- NaLiNb2O6 (R3), neutral Li vacancy, 40-atom cell, from the pure elements: PET-OMat-S (machine-learned potential) formation energy 3.88 eV
- NbMoSSe3 (P3m1), neutral S-site vacancy (V_S), pure-element reservoirs, 24-atom supercell: PBE+D2 (remark: doubtful: it includes the strain energy of another functional's geometry) formation energy 3.42 eV
- TaMo3S5Te3 (Pm), neutral S-site vacancy (V_S) (site 4 of 5), pure-element reservoirs, 24-atom supercell: DFT-LDA (remark: doubtful: it includes the strain energy of another functional's geometry) formation energy 3.33 eV
- La5YO9 (Cm), neutral O vacancy (site 5 of 9), 30-atom cell, from the pure elements: MACE-MPA-0 (machine-learned potential) formation energy 6.14 eV